Computed values

* carbon (P6_3/mmc), graphitic structure, in shear on (10-10) along [-12-10], other stresses relaxed: r2SCAN+rVV10 (remark: past the first instability in r2SCAN+rVV10) gap between the layers (at 21% shear strain) 3.299 Å, gap between the layers (at 24.5% shear strain) 3.277 Å, gap between the layers (at 25.4% shear strain) 3.280 Å, gap between the layers (at 26.2% shear strain) 3.262 Å, gap between the layers (at 28% shear strain) 3.250 Å, gap between the layers (at 31.5% shear strain) 3.193 Å